DFT results

diamond (space group Fd-3m) doped with 1.56 at.% substitutional gallium on carbon sites (2.8×10²¹ atoms/cm³), without spin-orbit coupling, periodic arrangement of neutral dopant atoms, undoped bulk r2SCAN cell dimensions by r2SCAN (remark: not checked against measurements; its carriers are neither clearly free nor bound; the valence band edge is ill-defined) → calculated ⟨E⟩ − Ev of the impurity band in the bandgap 0.23 eV, calculated lower edge of the impurity band (IB) in the bandgap relative to EV -0.05 eV, calculated in-gap impurity band top (VBM = 0) 0.67 eV, filling fraction of the dopant-induced band in the gap 77 %, Ga character of the in-gap impurity band 21 %, weight on the first coordination shell of Ga of the impurity band (IB) within the bandgap 29 %
Pb-doped InGaZnO4 (R3m, 6.25% of Zn sites, 7.7×10²⁰ cm⁻³), crystal with separate Ga and Zn layers, neutral dopants in a periodic supercell, undoped r2SCAN lattice parameters, Cs site symmetry, without SOC by r2SCAN (remark: not checked against measurements) → calculated ⟨E⟩ − Ev of the impurity band in the bandgap 1.22 eV, calculated lower edge of the impurity band (IB) in the bandgap relative to EV 1.01 eV, calculated in-gap impurity band top (VBM = 0) 1.26 eV, filling fraction of the dopant-induced band in the gap 100 %, Pb character of the in-gap impurity band 27 %, weight on the first coordination shell of Pb of the impurity band (IB) within the bandgap 51 %
Si (Fd-3m) with Mg on 3.12% of the Si sites (1.5×10²¹ cm⁻³), periodic array of neutral dopants, at the undoped r2SCAN lattice, no spin-orbit coupling by r2SCAN (remark: not checked against measurements; its carriers are neither clearly free nor bound; the valence band edge is ill-defined) → calculated ⟨E⟩ − Ev of the impurity band in the bandgap 0.17 eV, calculated lower edge of the impurity band (IB) in the bandgap relative to EV -0.09 eV, calculated in-gap impurity band top (VBM = 0) 0.51 eV, filling fraction of the dopant-induced band in the gap 39 %, Mg character of the in-gap impurity band 5 %, weight on the first coordination shell of Mg of the impurity band (IB) within the bandgap 36 %
sulfur-doped silicon (Fd-3m) with a substitutional dopant concentration of 3.9×10²⁰ cm⁻³ (0.781 at.%), without spin-orbit coupling, periodic arrangement of neutral dopant atoms, undoped bulk r2SCAN cell dimensions by r2SCAN (remark: not checked against measurements; its carriers are neither clearly free nor bound) → calculated ⟨E⟩ − Ev of the impurity band in the bandgap 0.70 eV, calculated lower edge of the impurity band (IB) in the bandgap relative to EV 0.38 eV, calculated in-gap impurity band top (VBM = 0) 0.82 eV, filling fraction of the dopant-induced band in the gap 94 %, S character of the in-gap impurity band 13 %, weight on the first coordination shell of S of the impurity band (IB) within the bandgap 33 %
titanium-doped germanium (Fd-3m) with a substitutional dopant concentration of 3.4×10²⁰ cm⁻³ (0.781 at.%), periodic dopants in charge state q = 0, undoped lattice parameters from r2SCAN, w/o SOC, CB edge taken as Ec(L) by TASK on r²SCAN geometries (remark: not checked against measurements) → calculated ⟨E⟩ − Ev of the impurity band in the bandgap 0.81 eV, calculated lower edge of the impurity band (IB) in the bandgap relative to EV 0.74 eV, calculated in-gap impurity band top (VBM = 0) 0.84 eV, filling fraction of the dopant-induced band in the gap 0.0 %, Ti character of the in-gap impurity band 77 %, weight on the first coordination shell of Ti of the impurity band (IB) within the bandgap 4 %
hexagonal InN (P63mc) in which C substitutes for 2.78% of the In (dopant concentration 8.9×10²⁰ cm⁻³), periodic array of neutral dopants, undoped r2SCAN lattice, site symmetry m, no SOC by HSE06 on r²SCAN geometries (remark: not checked against measurements) → calculated ⟨E⟩ − Ev of the impurity band in the bandgap 0.27 eV, calculated lower edge of the impurity band (IB) in the bandgap relative to EV 0.21 eV, calculated in-gap impurity band top (VBM = 0) 0.29 eV, filling fraction of the dopant-induced band in the gap 100 %, C character of the in-gap impurity band 0.0 %, weight on the first coordination shell of C of the impurity band (IB) within the bandgap 56 %
B-doped InGaZnO4 (R3m, 6.25% of Ga sites, 7.7×10²⁰ cm⁻³), crystal with separate Ga and Zn layers, neutral dopants in a periodic supercell, undoped r2SCAN lattice parameters, Cs site symmetry, without SOC by TASK on r²SCAN geometries (remark: not checked against measurements; the valence band edge is ill-defined) → calculated ⟨E⟩ − Ev of the impurity band in the bandgap 0.28 eV, calculated lower edge of the impurity band (IB) in the bandgap relative to EV 0.26 eV, calculated in-gap impurity band top (VBM = 0) 0.31 eV, filling fraction of the dopant-induced band in the gap 100 %, B character of the in-gap impurity band 0.0 %, weight on the first coordination shell of B of the impurity band (IB) within the bandgap 28 %
rutile GeO2 (P42/mnm) with Ce on 2.08% of the Ge sites (7.5×10²⁰ cm⁻³), periodic array of neutral dopants, at the undoped r2SCAN lattice, site symmetry mmm, no spin-orbit coupling by LAK on r²SCAN geometries (remark: not checked against measurements; another form is close in energy, and other methods may prefer it) → calculated ⟨E⟩ − Ev of the impurity band in the bandgap 2.66 eV, calculated lower edge of the impurity band (IB) in the bandgap relative to EV 2.66 eV, calculated in-gap impurity band top (VBM = 0) 2.66 eV, filling fraction of the dopant-induced band in the gap 0.0 %, Ce character of the in-gap impurity band 99 %, weight on the first coordination shell of Ce of the impurity band (IB) within the bandgap 0.0 %
MgZnO2 (Pmc2₁) with 12.5% Zr substitution for Zn (2.6×10²¹ cm⁻³), ordered alloy phase, periodic dopants in the neutral charge state, undoped r2SCAN lattice vectors, spin-orbit effects omitted by HSE06 on r²SCAN geometries (remark: not checked against measurements; the host is distorted throughout the cell; the valence band edge is ill-defined) → calculated ⟨E⟩ − Ev of the impurity band in the bandgap 2.39 eV, calculated lower edge of the impurity band (IB) in the bandgap relative to EV 1.86 eV, calculated in-gap impurity band top (VBM = 0) 2.54 eV, filling fraction of the dopant-induced band in the gap 100 %, Zr character of the in-gap impurity band 2 %, weight on the first coordination shell of Zr of the impurity band (IB) within the bandgap 2 %